r²SCAN + T-matrix and Boltzmann transport gives interstitial aluminum (Al_i) in zinc-blende gallium(III) arsenide [F-43m] ([defect] = 1×10²⁰ cm⁻³, q = +1, ignoring scattering from mobile carriers) (remark: this method missed its lab check on dopants that give free carriers; the defect's scattering is probably a little low) a mean phonon-defect scattering rate (0.5 THz) of 0.045 ns⁻¹, a mean phonon-defect scattering rate (1 THz) of 1.1 ns⁻¹, a mean phonon-defect scattering rate (1.5 THz) of 31 ns⁻¹, a mean phonon-defect scattering rate (2 THz) of 86 ns⁻¹, a mean phonon-defect scattering rate (3 THz) of 67 ns⁻¹ and a mean phonon-defect scattering rate (4 THz) of 84 ns⁻¹.
HSE06 (partly with r²SCAN force constants) + T-matrix and Boltzmann transport predicts that Cl on O's site in alpha-Al2O3 [R-3c] (charge +1, no free-carrier scattering, 1e20 defects/cm³) (remark: the same calculation in r2SCAN missed its lab check on dopants that give free carriers; the defect's scattering is probably a little low) has a mean phonon-defect scattering rate (2 THz) of 0.32 ns⁻¹, a mean phonon-defect scattering rate (3 THz) of 1.8 ns⁻¹, a mean phonon-defect scattering rate (4 THz) of 7.0 ns⁻¹, a mean phonon-defect scattering rate (6 THz) of 120 ns⁻¹, a mean phonon-defect scattering rate (8 THz) of 130 ns⁻¹ and a mean phonon-defect scattering rate (12 THz) of 140 ns⁻¹.
r²SCAN + T-matrix and Boltzmann transport gives aluminum on the carbon site (AlC) in 4H-silicon carbide (4H phase, 1×10²⁰ cm⁻³ defects on C h sites, charge state -1, without free-carrier scattering) (remark: this method missed its lab check on dopants that give free carriers; the defect's scattering is probably a little low) a mean phonon-defect scattering rate (2 THz) of 0.30 ns⁻¹, a mean phonon-defect scattering rate (3 THz) of 1.8 ns⁻¹, a mean phonon-defect scattering rate (4 THz) of 7.7 ns⁻¹, a mean phonon-defect scattering rate (6 THz) of 300 ns⁻¹, a mean phonon-defect scattering rate (8 THz) of 180 ns⁻¹ and a mean phonon-defect scattering rate (12 THz) of 130 ns⁻¹.
r²SCAN + T-matrix and Boltzmann transport predicts that interstitial fluorine (F_i) in monoclinic gallia ([defect] = 1×10²⁰ cm⁻³, q = -1, ignoring scattering from mobile carriers) (remark: this method missed its lab check on dopants that give free carriers; the defect's scattering is probably a little low; the longest shear waves are probably too slow) has a mean phonon-defect scattering rate (1 THz) of 0.27 ns⁻¹.
r²SCAN + T-matrix and Boltzmann transport predicts that Ce on C's site in C [Fd-3m] (charge +2, no free-carrier scattering, 1e20 defects/cm³) (remark: this method missed its lab check on dopants that give free carriers) has a mean phonon-defect scattering rate (4 THz) of 24 ns⁻¹, a mean phonon-defect scattering rate (6 THz) of 270 ns⁻¹, a mean phonon-defect scattering rate (8 THz) of 320 ns⁻¹, a mean phonon-defect scattering rate (12 THz) of 78 ns⁻¹, a mean phonon-defect scattering rate (16 THz) of 150 ns⁻¹ and a mean phonon-defect scattering rate (24 THz) of 170 ns⁻¹.
PBEsol (partly with r²SCAN force constants) + T-matrix and Boltzmann transport gives interstitial Fe in rutile SnO2 [P42/mnm] (charge +3, 5 unpaired electrons, no free-carrier scattering, 1e20 defects/cm³) (remark: the same calculation in r2SCAN missed its lab check on dopants that give free carriers; the defect's scattering is probably a little low; leaves out scattering by the defect's spin or reorientation; rough, as an atom is too loosely held to be harmonic) a mean phonon-defect scattering rate (1.5 THz) of 7.5 ns⁻¹, a mean phonon-defect scattering rate (2 THz) of 81 ns⁻¹, a mean phonon-defect scattering rate (3 THz) of 120 ns⁻¹, a mean phonon-defect scattering rate (4 THz) of 130 ns⁻¹, a mean phonon-defect scattering rate (6 THz) of 150 ns⁻¹ and a mean phonon-defect scattering rate (8 THz) of 200 ns⁻¹.
r²SCAN + T-matrix and Boltzmann transport gives boron on the gallium site (BGa) in indium gallium zinc oxide [R3m] (ordered host, 1×10²⁰ defects per cm³ in charge state 0) (remark: this method missed its lab check; the real, disordered material conducts heat much less well) a mean phonon-defect scattering rate (0.5 THz) of 0.024 ns⁻¹, a mean phonon-defect scattering rate (1 THz) of 0.30 ns⁻¹, a mean phonon-defect scattering rate (1.5 THz) of 1.7 ns⁻¹, a mean phonon-defect scattering rate (2 THz) of 8.2 ns⁻¹, a mean phonon-defect scattering rate (3 THz) of 59 ns⁻¹ and a mean phonon-defect scattering rate (4 THz) of 76 ns⁻¹.
r²SCAN + T-matrix and Boltzmann transport predicts that bismuth on the zinc site (BiZn) in wurtzite zinc(II) oxide ([defect] = 1×10²⁰ cm⁻³, q = +1, ignoring scattering from mobile carriers) (remark: this method missed its lab check on dopants that give free carriers; the defect's scattering is probably a little low) has a mean phonon-defect scattering rate (1.5 THz) of 290 ns⁻¹, a mean phonon-defect scattering rate (2 THz) of 64 ns⁻¹, a mean phonon-defect scattering rate (3 THz) of 53 ns⁻¹ and a mean phonon-defect scattering rate (4 THz) of 46 ns⁻¹.
HSE06 (partly with r²SCAN force constants) + T-matrix and Boltzmann transport predicts that boron on the magnesium site (BMg) in rock-salt magnesia (q = 0, 1 unpaired e⁻, off-site B, n_def = 1 × 10²⁰ cm⁻³) (remark: the same calculation in r2SCAN missed its lab check; leaves out scattering by the defect's spin or reorientation) has a mean phonon-defect scattering rate (2 THz) of 0.65 ns⁻¹, a mean phonon-defect scattering rate (3 THz) of 3.4 ns⁻¹, a mean phonon-defect scattering rate (4 THz) of 12 ns⁻¹, a mean phonon-defect scattering rate (6 THz) of 130 ns⁻¹, a mean phonon-defect scattering rate (8 THz) of 150 ns⁻¹ and a mean phonon-defect scattering rate (12 THz) of 190 ns⁻¹.
HSE06 (partly with r²SCAN force constants) + T-matrix and Boltzmann transport predicts that scandium on the aluminum site (ScAl) in wurtzite aluminum nitride (neutral point defects, number density 1·10²⁰ cm⁻³) (remark: the same calculation in r2SCAN missed its lab check) has a mean phonon-defect scattering rate (2 THz) of 0.39 ns⁻¹, a mean phonon-defect scattering rate (3 THz) of 2.7 ns⁻¹, a mean phonon-defect scattering rate (4 THz) of 16 ns⁻¹, a mean phonon-defect scattering rate (6 THz) of 150 ns⁻¹, a mean phonon-defect scattering rate (8 THz) of 67 ns⁻¹ and a mean phonon-defect scattering rate (12 THz) of 31 ns⁻¹.